Relaxed structures from a DFT study of these cases:
- the reaction Zr(OiPr)3* + iPrOH(g) → Zr(OiPr)4* + H* (on O) at a top Zr atom (originally bonded to 6 O) on bare monoclinic ZrO2(-111)
- the reaction Zr(OiPr)4* + 4 H* (on O) → Zr vacancy holding 4 H + Zr(OiPr)4(g) at a top Zr atom (originally bonded to 6 O) on bare monoclinic ZrO2(-111)
- the reaction Zr* + 4 iPrOH(g) → Zr vacancy holding 4 H + Zr(OiPr)4(g) at a top Zr atom (originally bonded to 6 O) on bare monoclinic ZrO2(-111)
- the etch reaction ZrO2(s) + 4 iPrOH(g) → Zr(OiPr)4(g) + 2 H2O(g) of bulk ZrO2 (P21/c)
- a top Zr atom (originally bonded to 6 O) carrying 3 OiPr (the surface has 3 H on its O atoms) on bare monoclinic ZrO2(-111)
- a top Zr atom (originally bonded to 6 O) carrying 4 OiPr (the surface has 4 H on its O atoms) on bare monoclinic ZrO2(-111)

They can include metastable forms and reference structures, such as a clean host or a free molecule. Learned potentials proposed many of the starting structures, and made any amorphous part.

A slab (C12H32O76Zr36), relaxed in r2SCAN+rVV10 with the first 36 atoms held:
156
Lattice="11.9703 0 0 -4.9808 11.1149 0 0 0 27.5" pbc="T T F"
O 8.003 3.232 6
O 2.352 6.937 6
O -3.298 10.642 6
O 10.682 0.442 6.446
O 5.031 4.147 6.446
O -0.619 7.852 6.446
O 4.436 0.532 6.537
O -1.214 4.237 6.537
O 5.106 7.942 6.537
O 8.232 0.659 6.926
Zr 9.528 2.347 6.899
O 2.582 4.364 6.926
Zr 3.877 6.052 6.899
O -3.069 8.069 6.926
Zr -1.773 9.757 6.899
O 1.8 2.027 7.142
O 8.12 5.732 7.142
O 2.47 9.437 7.142
Zr 3.832 2.599 7.155
Zr -1.819 6.304 7.155
Zr 4.501 10.009 7.155
Zr 6.307 0.128 7.431
Zr 0.589 0.353 7.428
Zr 0.657 3.833 7.431
Zr 6.909 4.058 7.428
Zr 6.976 7.538 7.431
Zr 1.258 7.763 7.428
O 5.876 2.143 7.948
O 0.226 5.848 7.948
O 6.546 9.553 7.948
O -0.562 2.257 8.149
O 5.758 5.962 8.149
O 0.108 9.667 8.149
O 8.593 3.098 8.498
O 2.943 6.803 8.498
O -2.708 10.508 8.498
O 3.774 2.959 9.141
O -1.869 6.656 9.136
O 4.433 10.381 9.142
O 6.702 0.202 9.511
O 1.045 3.918 9.509
O 7.352 7.624 9.51
O 0.253 0.316 9.728
O 6.558 4.005 9.745
O 0.914 7.71 9.739
Zr 5.578 2.059 10.064
Zr -0.119 5.756 10.06
Zr 6.18 9.501 10.059
O 4.256 0.482 10.199
O -1.398 4.167 10.228
O 4.918 7.871 10.222
Zr -0.269 2.287 10.28
Zr 6.031 5.994 10.27
Zr 0.406 9.707 10.279
Zr 8.607 3.566 10.542
Zr 2.954 7.307 10.497
Zr -2.674 11.037 10.51
O 9.76 1.731 10.629
O 4.075 5.427 10.587
O -1.551 9.138 10.605
Zr -2.849 7.558 10.718
Zr 8.455 0.142 10.829
Zr 2.802 3.819 10.757
O 8.1 5.606 11.041
O 1.779 1.909 11.092
O 2.451 9.3 11.093
O 7.305 1.959 11.302
O 1.637 5.662 11.315
O -3.988 9.411 11.264
O 4.565 2.966 11.672
O -1.089 6.633 11.679
O 5.211 10.328 11.661
O -0.206 2.743 12.343
O 6.059 6.399 12.335
O 0.415 10.23 12.289
O 3.284 7.303 12.617
O 8.733 3.72 12.674
O -2.361 11.065 12.657
H -1.049 2.686 12.836
O -3.212 7.458 12.797
O 2.463 3.766 12.914
O 8.105 0.057 12.955
Zr 7.802 5.483 13.217
Zr -3.621 9.468 13.331
Zr 1.426 1.812 13.425
Zr 2.085 5.767 13.383
Zr 2.085 9.284 13.36
O 0.898 7.581 13.507
O 0.268 0.109 13.559
Zr 7.764 2.113 13.614
Zr 4.541 3.273 13.648
Zr -1.125 7.118 13.63
Zr 5.192 10.65 13.743
O 5.752 1.538 13.762
O 6.508 3.941 13.836
Zr 5.035 7.283 13.828
O 6.437 8.824 13.79
O 9.858 1.597 13.923
Zr -0.512 11.007 13.868
O -1.727 9.047 14.221
O 0.241 5.425 14.335
O 3.918 5.433 14.319
O 3.936 9.042 14.326
O 3.326 1.748 14.398
O -2.468 5.782 14.473
H 0.003 4.537 14.654
O 0.972 10.068 14.802
O 6.627 6.376 14.941
O 0.39 2.484 14.999
H -2.189 5.055 15.163
H 6.371 5.599 15.449
O 8.166 2.096 15.684
Zr 10.572 2.136 15.84
O 5.585 11.037 15.837
H 7.706 9.171 15.912
O -1.84 4.133 16.203
H 5.439 2.02 16.285
H 6.094 3.672 16.389
H 5.565 8.195 16.387
H -3.84 10.845 16.429
C -4.387 9.935 16.689
H 6.967 0.032 16.848
H 8.806 6.489 16.772
C 7.496 2.117 16.945
C 6.088 2.686 16.859
H -0.575 6.458 16.864
C 6.104 10.233 16.902
C 5.303 8.96 17.122
H 4.232 9.157 17.074
C -1.9 4.845 17.44
H 7.923 5.083 17.374
C 7.491 0.712 17.526
H 0.248 5.038 17.523
C 8.813 5.699 17.524
H 8.085 2.773 17.604
C -0.637 5.671 17.621
H -3.943 9.517 17.596
H 8.514 0.355 17.656
O 10.988 1.971 17.761
H 6.013 10.847 17.801
H 5.664 2.789 17.86
H 5.545 8.548 18.105
H 10.025 4.097 18.238
H 1.551 1.882 18.416
H 6.997 0.698 18.5
H 8.744 6.158 18.513
H -0.623 6.148 18.604
H 0.843 0.383 19.039
C -0.493 2.086 19.07
C 0.892 1.465 19.179
H -0.394 3.158 19.308
H 10.384 0.402 19.873
H 9.506 1.935 19.94
C 10.49 1.475 20.054
H 1.325 1.662 20.162
H 10.824 1.618 21.084

A slab (C12H32O76Zr36), relaxed in r2SCAN+rVV10 with the first 36 atoms held:
156
Lattice="11.9703 0 0 -4.9808 11.1149 0 0 0 27.5" pbc="T T F"
O 8.003 3.232 6
O 2.352 6.937 6
O -3.298 10.642 6
O 10.682 0.442 6.446
O 5.031 4.147 6.446
O -0.619 7.852 6.446
O 4.436 0.532 6.537
O -1.214 4.237 6.537
O 5.106 7.942 6.537
O 8.232 0.659 6.926
Zr 9.528 2.347 6.899
O 2.582 4.364 6.926
Zr 3.877 6.052 6.899
O -3.069 8.069 6.926
Zr -1.773 9.757 6.899
O 1.8 2.027 7.142
O 8.12 5.732 7.142
O 2.47 9.437 7.142
Zr 3.832 2.599 7.155
Zr -1.819 6.304 7.155
Zr 4.501 10.009 7.155
Zr 6.307 0.128 7.431
Zr 0.589 0.353 7.428
Zr 0.657 3.833 7.431
Zr 6.909 4.058 7.428
Zr 6.976 7.538 7.431
Zr 1.258 7.763 7.428
O 5.876 2.143 7.948
O 0.226 5.848 7.948
O 6.546 9.553 7.948
O -0.562 2.257 8.149
O 5.758 5.962 8.149
O 0.108 9.667 8.149
O 8.593 3.098 8.498
O 2.943 6.803 8.498
O -2.708 10.508 8.498
O 3.774 2.957 9.139
O -1.87 6.655 9.138
O 4.434 10.377 9.144
O 6.702 0.2 9.511
O 1.044 3.917 9.509
O 7.352 7.625 9.512
O 0.254 0.312 9.73
O 6.558 4.006 9.745
O 0.914 7.711 9.739
Zr 5.579 2.058 10.063
Zr -0.121 5.756 10.06
Zr 6.181 9.502 10.062
O 4.257 0.48 10.202
O -1.398 4.168 10.229
O 4.919 7.871 10.227
Zr -0.271 2.285 10.275
Zr 6.032 5.995 10.271
Zr 0.407 9.706 10.281
Zr 8.606 3.567 10.544
Zr 2.954 7.309 10.497
Zr -2.672 11.03 10.509
O 9.756 1.731 10.619
O 4.076 5.429 10.587
O -1.553 9.135 10.602
Zr -2.85 7.554 10.725
Zr 8.457 0.14 10.83
Zr 2.804 3.822 10.752
O 8.096 5.608 11.045
O 1.784 1.906 11.09
O 2.45 9.3 11.095
O 7.305 1.957 11.296
O 1.636 5.666 11.31
O -3.99 9.406 11.274
O 4.567 2.967 11.666
O -1.089 6.634 11.685
O 5.219 10.334 11.669
O -0.219 2.707 12.33
O 6.057 6.397 12.34
O 0.41 10.221 12.294
O 3.277 7.305 12.619
O 8.731 3.726 12.677
O -2.365 11.06 12.656
H -1.051 2.63 12.843
O -3.211 7.449 12.809
O 2.461 3.765 12.901
O 8.109 0.055 12.956
Zr 7.793 5.479 13.228
Zr -3.622 9.463 13.342
Zr 1.436 1.806 13.397
Zr 2.08 5.766 13.379
Zr 2.082 9.282 13.364
O 0.893 7.577 13.538
O 0.277 0.105 13.614
Zr 7.765 2.106 13.607
Zr 4.538 3.275 13.643
Zr -1.131 7.105 13.64
O 5.745 1.536 13.761
O 6.501 3.94 13.836
Zr 5.031 7.282 13.832
O 6.434 8.822 13.8
Zr 5.189 10.654 13.758
O 9.872 1.608 13.927
Zr -0.512 11.007 13.874
O -1.732 9.043 14.229
O 0.221 5.388 14.281
O 3.909 5.428 14.316
O 3.934 9.043 14.327
O 3.319 1.75 14.392
O -2.484 5.781 14.509
H 0.005 4.476 14.556
O 0.975 10.072 14.806
O 0.386 2.547 14.937
O 6.603 6.366 14.96
H -2.219 5.056 15.19
H 6.338 5.574 15.443
O 8.074 1.994 15.657
Zr 10.632 2.136 15.844
O 5.527 11.051 15.87
H 7.517 9.053 16.004
H 5.383 2.657 16.111
O 10.096 4.085 16.255
H 6.742 0.7 16.514
H 5.282 8.249 16.479
H -3.926 10.705 16.482
C 7.207 1.668 16.744
H -0.611 6.485 16.759
C 7.443 9.838 16.765
C 6.107 2.706 16.928
H 8.782 6.363 16.911
H 6.532 3.711 16.967
C 5.988 10.245 16.965
H 1.828 3.067 17.114
C 5.093 9.041 17.208
H 4.04 9.318 17.158
H 0.347 5.083 17.255
H 2.112 1.376 17.507
C -1.784 4.811 17.483
C -0.535 5.678 17.495
O -0.535 1.999 17.642
H 8.049 4.986 17.745
C 8.927 5.633 17.71
H -4.115 9.423 17.688
H 5.941 10.888 17.848
H 8.812 0.771 17.876
C 1.834 2.344 17.931
H 5.554 2.523 17.852
C 8.036 1.528 18.009
H 5.307 8.625 18.196
H 8.517 2.477 18.264
H -1.696 4.072 18.289
H -0.397 6.136 18.477
C 0.465 2.264 18.594
H 2.594 2.635 18.66
H 8.992 6.167 18.661
H 7.414 1.222 18.852
H 0.249 3.246 19.046
H 0.719 0.243 19.317
C 0.434 1.223 19.705
H 11.401 1.15 20.13
H 1.131 1.489 20.502

A slab (C12H32O76Zr36), relaxed in r2SCAN+rVV10 with the first 36 atoms held:
156
Lattice="11.9703 0 0 -4.9808 11.1149 0 0 0 27.5" pbc="T T F"
O 8.003 3.232 6
O 2.352 6.937 6
O -3.298 10.642 6
O 10.682 0.442 6.446
O 5.031 4.147 6.446
O -0.619 7.852 6.446
O 4.436 0.532 6.537
O -1.214 4.237 6.537
O 5.106 7.942 6.537
O 8.232 0.659 6.926
Zr 9.528 2.347 6.899
O 2.582 4.364 6.926
Zr 3.877 6.052 6.899
O -3.069 8.069 6.926
Zr -1.773 9.757 6.899
O 1.8 2.027 7.142
O 8.12 5.732 7.142
O 2.47 9.437 7.142
Zr 3.832 2.599 7.155
Zr -1.819 6.304 7.155
Zr 4.501 10.009 7.155
Zr 6.307 0.128 7.431
Zr 0.589 0.353 7.428
Zr 0.657 3.833 7.431
Zr 6.909 4.058 7.428
Zr 6.976 7.538 7.431
Zr 1.258 7.763 7.428
O 5.876 2.143 7.948
O 0.226 5.848 7.948
O 6.546 9.553 7.948
O -0.562 2.257 8.149
O 5.758 5.962 8.149
O 0.108 9.667 8.149
O 8.593 3.098 8.498
O 2.943 6.803 8.498
O -2.708 10.508 8.498
O 3.772 2.95 9.141
O -1.861 6.666 9.137
O 4.434 10.391 9.142
O 6.701 0.198 9.517
O 1.045 3.921 9.507
O 7.356 7.634 9.508
O 0.243 0.312 9.723
O 0.924 7.718 9.738
O 6.553 4.002 9.759
Zr 5.58 2.06 10.065
Zr -0.118 5.76 10.056
Zr 6.179 9.501 10.062
O 4.259 0.473 10.218
O -1.401 4.178 10.218
O 4.915 7.869 10.187
Zr -0.274 2.291 10.274
Zr 6.047 5.996 10.274
Zr 0.393 9.708 10.281
Zr 2.975 7.288 10.481
Zr -2.688 11.036 10.499
O 9.761 1.739 10.643
Zr 8.604 3.598 10.574
O 4.084 5.418 10.609
O -1.555 9.144 10.596
Zr -2.855 7.553 10.725
Zr 8.47 0.157 10.82
Zr 2.797 3.806 10.757
O 8.103 5.626 11.033
O 1.754 1.903 11.086
O 2.464 9.292 11.092
O 7.302 1.953 11.31
O 1.645 5.671 11.305
O -3.991 9.415 11.27
O 4.53 2.912 11.673
O -1.051 6.667 11.683
O 5.198 10.317 11.667
O -0.218 2.8 12.331
O 6.07 6.476 12.306
O 0.436 10.167 12.332
O 3.257 7.345 12.618
O -2.337 11.059 12.641
O 8.757 3.722 12.682
H -1.08 2.837 12.784
O -3.175 7.488 12.805
O 2.444 3.757 12.9
O 8.087 0.028 12.962
Zr 2.22 9.191 13.242
Zr 7.734 5.526 13.313
Zr -3.621 9.473 13.34
Zr 1.379 1.848 13.442
Zr 2.094 5.773 13.364
O 0.267 0.135 13.497
Zr 7.753 2.124 13.568
Zr 4.518 3.273 13.648
O 6.461 3.883 13.644
Zr -1.125 7.111 13.632
O 0.931 7.611 13.694
O 5.74 1.475 13.826
O 6.464 8.89 13.846
Zr 5.201 10.657 13.764
Zr -0.582 11.026 13.809
Zr 5.154 7.224 13.922
O 9.815 1.59 13.954
O 0.206 5.358 14.167
O 3.898 5.387 14.275
O -1.691 9.091 14.255
O 3.291 1.724 14.385
O 3.948 9.038 14.358
H -0.049 4.474 14.485
O -2.462 5.822 14.502
O 6.641 6.322 14.816
O 0.989 10.041 14.928
O 0.35 2.477 15.012
H -2.144 5.129 15.209
H 0.713 9.285 15.458
O 8.171 2.335 15.654
O 5.617 11.095 15.842
Zr 10.489 2.205 15.853
H -4.093 9.371 15.941
H 5.389 2.703 16.136
H 6.334 4.231 16.213
O -1.614 4.262 16.214
H 0.232 6.219 16.394
H 5.796 8.253 16.385
H -3.805 11.082 16.423
H -1.359 7.032 16.517
H 6.502 0.503 16.652
C 6.139 3.274 16.7
C -4.283 10.139 16.7
C 7.404 2.445 16.861
C 6.188 10.327 16.903
C -0.646 6.367 17.021
C 5.48 8.999 17.119
H 4.399 9.125 17.073
C 7.109 1.048 17.377
C -1.306 5.033 17.372
H 8.039 0.493 17.525
H 8.045 2.962 17.583
H 8.642 5.746 17.566
H -3.816 9.774 17.618
H 5.705 3.467 17.684
O 10.68 2.007 17.807
H 6.05 10.929 17.802
H -0.336 6.871 17.939
H -0.586 4.459 17.967
H 5.749 8.603 18.102
C 9.407 5.277 18.192
H 6.576 1.092 18.331
H 9.009 4.341 18.584
H 1.065 2.194 18.918
H -2.352 5.936 19.037
C 10.899 2.066 19.19
H 0.487 0.565 19.295
C 0.35 1.626 19.516
H -1.178 3.114 19.513
H 9.919 0.193 19.664
H 8.852 1.603 19.699
C 9.856 1.249 19.939
H 0.571 1.787 20.574
H 10.004 1.333 21.018

A slab (C12H32O76Zr36), relaxed in r2SCAN+rVV10 with the first 36 atoms held:
156
Lattice="11.9703 0 0 -4.9808 11.1149 0 0 0 27.5" pbc="T T F"
O 8.003 3.232 6
O 2.352 6.937 6
O -3.298 10.642 6
O 10.682 0.442 6.446
O 5.031 4.147 6.446
O -0.619 7.852 6.446
O 4.436 0.532 6.537
O -1.214 4.237 6.537
O 5.106 7.942 6.537
O 8.232 0.659 6.926
Zr 9.528 2.347 6.899
O 2.582 4.364 6.926
Zr 3.877 6.052 6.899
O -3.069 8.069 6.926
Zr -1.773 9.757 6.899
O 1.8 2.027 7.142
O 8.12 5.732 7.142
O 2.47 9.437 7.142
Zr 3.832 2.599 7.155
Zr -1.819 6.304 7.155
Zr 4.501 10.009 7.155
Zr 6.307 0.128 7.431
Zr 0.589 0.353 7.428
Zr 0.657 3.833 7.431
Zr 6.909 4.058 7.428
Zr 6.976 7.538 7.431
Zr 1.258 7.763 7.428
O 5.876 2.143 7.948
O 0.226 5.848 7.948
O 6.546 9.553 7.948
O -0.562 2.257 8.149
O 5.758 5.962 8.149
O 0.108 9.667 8.149
O 8.593 3.098 8.498
O 2.943 6.803 8.498
O -2.708 10.508 8.498
O 3.771 2.953 9.138
O -1.867 6.654 9.134
O 4.437 10.391 9.145
O 6.704 0.204 9.515
O 1.041 3.908 9.512
O 7.354 7.636 9.506
O 0.254 0.319 9.724
O 0.921 7.718 9.741
O 6.55 3.999 9.758
Zr 5.576 2.06 10.065
Zr -0.117 5.762 10.055
Zr 6.178 9.502 10.06
O 4.258 0.475 10.194
O 4.916 7.878 10.194
Zr -0.289 2.289 10.282
O -1.392 4.169 10.25
Zr 6.045 5.998 10.268
Zr 0.409 9.706 10.284
Zr 2.967 7.316 10.507
Zr -2.666 11.011 10.479
O 9.751 1.738 10.636
Zr 8.6 3.594 10.577
O 4.084 5.424 10.598
O -1.554 9.138 10.596
Zr 2.81 3.834 10.742
Zr -2.859 7.544 10.723
Zr 8.46 0.141 10.832
O 8.096 5.623 11.023
O 1.779 1.891 11.095
O 2.46 9.308 11.101
O 7.294 1.952 11.32
O 1.64 5.666 11.295
O -3.992 9.418 11.271
O 4.527 2.928 11.67
O -1.076 6.65 11.671
O 5.227 10.343 11.674
O 6.058 6.468 12.301
O 0.414 10.206 12.302
O -0.218 2.653 12.38
O 3.268 7.308 12.623
O -2.357 11.078 12.637
O 8.726 3.722 12.688
O -3.196 7.475 12.797
H -1.055 2.539 12.883
O 2.423 3.745 12.887
O 8.119 0.064 12.966
Zr 1.513 1.729 13.274
Zr 7.716 5.539 13.314
Zr -3.622 9.466 13.335
Zr 2.083 5.774 13.355
Zr 2.121 9.255 13.36
Zr 7.728 2.13 13.553
Zr 4.51 3.285 13.649
Zr -1.129 7.122 13.622
O 0.899 7.578 13.568
O 0.296 0.143 13.655
O 6.456 3.894 13.682
O 5.724 1.529 13.816
O 6.455 8.891 13.841
Zr 5.193 10.635 13.765
Zr 5.124 7.224 13.908
Zr -0.484 10.979 13.895
O 9.866 1.625 13.969
O 0.201 5.385 14.235
O -1.739 9.069 14.237
O 3.882 5.371 14.292
O 3.953 9.041 14.33
O 3.268 1.743 14.421
H -0.094 4.488 14.45
O -2.461 5.816 14.497
O 6.628 6.332 14.81
O 0.995 10.052 14.812
O 0.394 2.508 15.087
H -2.194 5.101 15.167
O 8.129 2.19 15.689
H 0.996 2.772 15.792
Zr 10.339 2.139 15.905
O 5.416 11.062 15.895
H 5.375 2.513 16.196
H 7.67 9.481 16.173
O -1.82 4.148 16.272
H 6.287 4.059 16.26
H 5.627 8.203 16.38
H -0.722 6.689 16.616
H 6.585 0.313 16.743
C 6.109 3.103 16.758
H 8.706 6.393 16.813
C 7.392 2.305 16.919
H 4.103 8.985 16.896
H -4.128 11.108 16.882
C 7.362 10.133 16.996
C 5.846 10.269 17.01
H 0.351 5.376 17.121
C 5.173 8.908 17.083
C -1.754 4.963 17.441
C -0.566 5.912 17.371
C 7.146 0.909 17.466
H 8.039 2.855 17.619
C 8.912 5.721 17.648
H 8.095 0.398 17.653
H 5.677 3.3 17.742
H 8.068 5.036 17.735
O 10.945 1.967 17.774
H -4.253 9.67 17.92
H 5.551 10.824 17.904
H 5.33 8.492 18.082
H 1.517 2.454 18.323
H -1.6 4.283 18.286
H -0.429 6.415 18.331
H 6.592 0.957 18.407
H 8.969 6.312 18.566
C -0.408 1.76 19.015
H -0.067 0.715 19.076
C 0.817 2.655 19.138
H 0.528 3.707 19.095
H 9.685 1.354 19.996
C 10.559 1.993 20.135
H 1.338 2.476 20.081
H 10.225 3.033 20.139
H 11.002 1.768 21.108
